Crystal, Symmetry, Theory, Density [g/cm³], Mean distance to the nearest neighbour [Å], Lattice constant a [Å], Lattice constant b [Å], Lattice constant c [Å], Mean distance from S to its 4 nearest neighbours [Å]
orthorhombic GeSc2SeS3, Imm2, DFT-PBEsol, 3.892, 2.518, 5.267, 5.275, 10.37, 2.613